Relaxed structures from a DFT study of these cases:
- bulk polar (Pca21) Hf0.5Zr0.5O2; ordered alloy, stress-free
- bulk bcc W; stress-free
- a shorted capacitor of polar (Pca21) Hf0.5Zr0.5O2 (001) between W(110) electrodes; 8 cation planes thick, ordered alloy, bcc W strained to fit the film, abrupt single-domain model

They can include metastable forms, forms that only their symmetry keeps from distorting, and reference structures, such as a clean host or a free molecule. Many lattices were held, and may come from another functional. Learned potentials proposed many of the starting structures, and made any amorphous part.

A periodic stack of film and electrode (27 Hf, 96 O, 55 W and 21 Zr atoms), relaxed in r2SCAN+rVV10 with its third lattice vector free:
199
Lattice="5.2453 0 0 0.0046 15.1053 0 1.5784 -2.3577 31.7345" pbc="T T T"
Hf 5.098 10.026 0.064
O 3.37 0.94 0.648
O 0.752 6.618 0.582
O 3.38 11 0.63
O 0.752 1.559 0.737
O 3.435 5.976 0.759
O 0.811 11.625 0.795
O 1.4 8.986 1.097
O 4.008 13.607 1.131
O 4.001 3.528 1.169
O 1.357 4.037 1.168
O 4.033 8.615 1.186
O 1.369 14.099 1.154
Hf 0.156 7.606 2.446
Zr 2.772 -0.049 2.456
Hf 0.159 2.608 2.475
Zr 2.785 4.925 2.507
Zr 2.757 10.018 2.464
Hf 0.162 12.709 2.48
O 1.92 6.663 3.12
O 4.534 10.995 3.149
O 4.548 0.917 3.177
O 1.924 1.646 3.172
O 4.557 5.942 3.198
O 1.908 11.707 3.197
O 3.861 3.571 3.732
O 1.211 3.983 3.729
O 3.83 8.629 3.695
O 1.181 9.007 3.667
O 3.845 13.665 3.705
O 1.21 14.069 3.718
Hf 5.059 -0.087 5.003
Zr 2.443 2.596 5.027
Hf 5.07 4.939 5.017
Zr 2.448 7.635 4.986
Hf 5.064 9.986 4.976
Zr 2.445 12.683 5.016
O 3.299 0.876 5.674
O 0.665 1.619 5.693
O 3.295 5.91 5.652
O 0.675 6.654 5.675
O 3.308 10.954 5.654
O 0.671 11.689 5.689
O 4.018 8.609 6.231
O 1.374 9.021 6.22
O 4.011 3.57 6.265
O 1.366 3.982 6.26
O 4.016 13.643 6.257
O 1.367 14.059 6.261
Zr 2.782 -0.081 7.547
Hf 5.402 2.612 7.537
Zr 2.779 4.957 7.536
Hf 5.406 7.657 7.509
Zr 2.781 10 7.518
Hf 5.41 12.691 7.532
O 4.557 0.899 8.213
O 1.932 1.655 8.177
O 4.56 5.94 8.19
O 1.93 6.693 8.164
O 4.558 10.977 8.196
O 1.933 11.728 8.18
O 3.856 3.578 8.786
O 1.214 3.992 8.784
O 3.858 8.617 8.764
O 1.211 9.032 8.762
O 3.865 13.644 8.795
O 1.219 14.064 8.801
Hf 5.06 4.943 10.043
Zr 2.443 7.647 10.039
Hf 5.065 9.991 10.038
Hf 5.057 -0.095 10.068
Zr 2.438 2.6 10.064
Zr 2.44 12.685 10.075
O 3.279 0.857 10.693
O 0.647 1.64 10.701
O 3.285 5.906 10.68
O 0.656 6.672 10.695
O 3.286 10.939 10.679
O 0.659 11.711 10.721
O 4.004 3.57 11.31
O 1.353 3.992 11.307
O 4.004 8.611 11.296
O 1.365 9.029 11.289
O 4.005 13.633 11.334
O 1.358 14.069 11.346
Hf 5.405 7.655 12.539
Zr 2.798 -0.069 12.606
Hf 5.407 2.609 12.57
Zr 2.783 4.948 12.566
Zr 2.783 10.006 12.568
Hf 5.424 12.697 12.596
O 1.972 1.706 13.145
O 4.607 0.851 13.186
O 4.566 5.928 13.204
O 1.934 6.702 13.167
O 4.598 10.935 13.182
O 1.973 11.768 13.183
O 3.868 3.563 13.833
O 1.22 4.014 13.838
O 3.875 8.594 13.833
O 1.229 9.03 13.811
O 1.254 -1.018 13.909
O 3.905 13.624 13.874
Hf 5.057 9.958 15.041
Hf 5.06 -0.076 15.115
Zr 2.403 2.649 15.085
Hf 5.036 4.96 15.072
Zr 2.428 7.595 15.056
Zr 2.45 12.7 15.125
O 3.229 0.852 15.555
O 5.861 1.703 15.571
O 3.217 5.843 15.643
O 3.28 10.91 15.602
O 5.881 11.74 15.623
O 5.855 6.685 15.7
O 1.352 8.939 16.342
O 3.963 3.554 16.388
O 1.27 4.074 16.409
O 3.944 8.65 16.408
O 3.948 13.722 16.417
O 1.316 -1.081 16.551
Hf 2.786 0.083 17.519
Hf 2.718 9.978 17.546
Hf 5.287 12.568 17.535
Hf 5.421 2.64 17.562
Hf 2.826 4.811 17.618
Hf 5.365 7.7 17.576
O 2.111 1.97 17.828
O 4.741 0.757 17.875
O 6.077 10.748 17.984
O 3.387 11.831 18.005
O 4.146 6.218 18.054
O 1.508 6.31 18.421
W 2.142 2.228 19.942
W 4.905 0.732 19.958
W 6.005 10.38 19.979
W 3.241 11.835 20.034
W 4.461 3.565 20.133
W 1.558 4.928 20.128
W 4.086 6.301 20.113
W 1.364 7.688 20.116
W 3.69 9.044 20.15
W 2.611 -0.581 20.268
W 5.528 13.187 20.294
W 4.067 -1.247 22.338
W 1.201 0.173 22.309
W 3.576 1.513 22.279
W 5.961 2.853 22.256
W 3.089 4.24 22.287
W 5.501 5.631 22.305
W 2.642 6.987 22.321
W 5.054 8.373 22.304
W 2.183 9.749 22.289
W 4.57 11.091 22.331
W 1.701 12.434 22.334
W 2.633 -0.563 24.505
W 5.011 0.824 24.486
W 2.158 2.207 24.482
W 4.537 3.565 24.495
W 1.676 4.922 24.513
W 4.079 6.3 24.52
W 1.227 7.68 24.516
W 3.604 9.046 24.527
W 5.988 10.41 24.535
W 3.135 11.783 24.519
W 5.516 13.168 24.522
W 4.055 -1.265 26.704
W 6.469 0.128 26.688
W 3.588 1.493 26.677
W 5.96 2.879 26.716
W 3.111 4.251 26.731
W 5.496 5.59 26.749
W 2.634 6.958 26.718
W 5.018 8.345 26.732
W 2.181 9.761 26.762
W 4.556 11.11 26.751
W 1.68 12.48 26.761
W 5.462 -1.852 28.848
W 4.984 0.715 28.773
W 2.221 2.227 28.787
W 3.691 8.989 28.796
W 6.525 7.687 28.853
W 2.553 -0.57 28.955
W 4.562 3.466 28.97
W 1.606 4.78 28.982
W 4.041 6.15 28.956
W 5.98 10.322 29.012
W 3.105 11.899 28.956
O 2.933 7.622 30.212
O 5.769 6.373 30.318
O 4.93 11.852 30.318
O 2.262 1.006 30.47
O 4.865 1.88 30.494
O 2.154 11.03 30.566
Zr 3.979 0.256 31.671
Hf 6.611 2.555 31.66
Zr 4.104 5.184 31.731
Zr 4 10.31 31.661
Hf 6.637 12.692 31.699

A periodic stack of film and electrode (27 Hf, 96 O, 55 W and 21 Zr atoms), relaxed in r2SCAN+rVV10 with its third lattice vector free:
199
Lattice="5.2453 0 0 0.0046 15.1053 0 -0.8142 6.3852 31.7358" pbc="T T T"
Hf 2.554 7.543 0.016
Hf 5.103 10.023 0.072
O 3.39 0.946 0.643
O 0.795 6.607 0.576
O 3.393 11.009 0.639
O 0.786 1.544 0.74
O 3.465 5.979 0.766
O 0.839 11.611 0.797
O 1.427 8.968 1.09
O 4.015 13.595 1.124
O 1.393 14.081 1.147
O 4.011 3.513 1.165
O 1.383 4.02 1.169
O 4.044 8.604 1.192
Hf 0.176 7.596 2.444
Hf 0.177 2.601 2.475
Zr 2.806 4.923 2.509
Zr 2.767 10.015 2.467
Hf 0.173 12.701 2.477
Zr 2.789 15.055 2.452
O 1.94 6.658 3.123
O 4.549 10.985 3.146
O 4.566 0.909 3.166
O 1.942 1.644 3.171
O 4.58 5.936 3.198
O 1.922 11.701 3.196
O 3.88 3.567 3.73
O 1.228 3.981 3.727
O 3.845 8.622 3.699
O 1.194 9.001 3.667
O 3.857 13.66 3.696
O 1.222 14.064 3.706
Zr 2.457 2.596 5.026
Hf 5.088 4.936 5.019
Zr 2.463 7.634 4.991
Hf 5.075 9.976 4.978
Zr 2.46 12.676 5.011
Hf 5.08 15.015 4.995
O 3.311 5.907 5.649
O 0.679 1.619 5.683
O 0.692 6.651 5.68
O 3.321 10.945 5.652
O 0.681 11.685 5.675
O 3.317 15.976 5.659
O 4.032 8.6 6.24
O 1.387 9.019 6.227
O 4.032 13.637 6.244
O 1.382 14.053 6.244
O 4.026 3.568 6.261
O 1.382 3.981 6.259
Hf 0.173 2.613 7.531
Zr 2.795 4.96 7.537
Hf 0.182 7.653 7.52
Zr 2.803 9.985 7.525
Hf 0.175 12.676 7.519
Zr 2.797 15.019 7.53
O 1.95 1.654 8.162
O 4.582 5.935 8.187
O 1.95 6.693 8.172
O 4.575 10.962 8.196
O 1.953 11.721 8.155
O 4.577 16 8.193
O 3.877 3.577 8.78
O 1.231 3.992 8.779
O 3.881 8.603 8.779
O 1.236 9.028 8.781
O 3.877 13.638 8.771
O 1.232 14.054 8.771
Zr 2.46 2.604 10.048
Hf -0.164 4.951 10.047
Zr 2.459 12.661 10.049
Hf -0.165 15.004 10.038
Zr 2.458 7.646 10.066
Hf -0.17 9.967 10.054
O 3.298 5.897 10.671
O 0.675 6.674 10.71
O 3.299 10.92 10.681
O 0.668 11.702 10.684
O 3.304 15.965 10.676
O 0.674 16.736 10.688
O 4.018 3.569 11.302
O 1.379 3.987 11.296
O 4.02 8.59 11.322
O 1.373 9.027 11.333
O 4.023 13.628 11.296
O 1.376 14.052 11.295
Hf 0.176 2.611 12.54
Zr 2.799 4.962 12.573
Hf 0.192 7.652 12.588
Zr 2.816 9.989 12.598
Hf 0.18 12.666 12.555
Zr 2.803 15.007 12.56
O 1.985 11.76 13.137
O 4.618 5.886 13.172
O 1.986 6.724 13.175
O 4.624 10.911 13.178
O 4.591 15.983 13.19
O 1.955 16.761 13.162
O 3.893 3.544 13.837
O 1.246 3.982 13.813
O 3.887 13.617 13.818
O 1.236 14.066 13.825
O 3.916 8.576 13.864
O 1.269 9.041 13.9
Hf -0.176 4.906 15.046
Zr 2.458 7.656 15.122
Hf -0.177 9.979 15.111
Zr 2.421 12.709 15.076
Hf -0.195 15.01 15.063
Zr 2.449 17.65 15.057
O 3.258 10.925 15.549
O 3.307 5.877 15.591
O 0.658 6.683 15.628
O 0.653 11.738 15.597
O 3.247 15.903 15.617
O 0.637 16.724 15.718
O 1.351 3.885 16.338
O 3.953 3.594 16.415
O 3.948 8.677 16.409
O 3.986 13.602 16.371
O 1.278 14.121 16.396
O 1.31 8.965 16.546
Hf 0.032 7.519 17.524
Zr 2.766 10.154 17.546
Zr 2.709 4.939 17.569
Hf 0.184 12.706 17.561
Hf 0.14 17.74 17.562
Zr 2.838 14.84 17.653
O 4.759 10.825 17.904
O 2.139 12.084 17.865
O 0.776 5.684 17.992
O 3.361 6.812 18.02
O 4.123 16.299 18.082
O 1.489 16.372 18.47
W 0.74 5.374 19.992
W 3.218 6.814 20.039
W -0.336 10.81 19.971
W 2.144 12.315 19.965
W 4.077 16.402 20.133
W 1.346 17.774 20.144
W 4.468 13.649 20.155
W 1.551 15.001 20.161
W 3.671 19.123 20.186
W 0.276 8.173 20.302
W 2.612 9.507 20.284
W 2.166 4.726 22.318
W 4.548 6.075 22.335
W 1.684 7.412 22.349
W 1.186 10.259 22.329
W 3.574 11.599 22.301
W 0.707 12.933 22.281
W 3.078 14.324 22.315
W 0.236 15.715 22.336
W 2.627 17.07 22.343
W -0.207 18.462 22.327
W 4.058 8.837 22.352
W 0.72 5.382 24.542
W 3.117 6.762 24.541
W 0.251 8.143 24.529
W 2.616 9.526 24.51
W -0.246 10.913 24.509
W 2.14 12.285 24.523
W 4.529 13.642 24.527
W 1.675 14.998 24.529
W 4.068 16.388 24.544
W 1.204 17.763 24.551
W 3.584 19.127 24.55
W 1.648 7.447 26.724
W 4.066 8.834 26.712
W 1.2 10.204 26.702
W 3.562 11.589 26.73
W 0.233 15.674 26.736
W 2.611 17.051 26.748
W 4.516 6.086 26.781
W 0.71 12.965 26.756
W 3.099 14.294 26.778
W -0.234 18.47 26.79
W 2.148 19.822 26.782
W 2.589 9.429 28.786
W -0.173 10.933 28.802
W 1.285 17.695 28.823
W 3.053 6.867 28.879
W 4.11 16.392 28.876
W 0.144 8.132 28.985
W 2.167 12.173 29.001
W 4.457 13.48 29.007
W 1.632 14.868 28.976
W 3.564 19.023 29.038
W 0.702 20.619 28.979
O 0.521 16.325 30.223
O 2.522 20.559 30.344
O 3.331 15.1 30.359
O -0.102 9.718 30.497
O 2.477 10.593 30.523
O -0.23 19.737 30.586
Hf 1.603 9.002 31.694
Hf 4.238 11.29 31.659
Hf 1.618 19.053 31.68
Hf 4.259 21.43 31.7
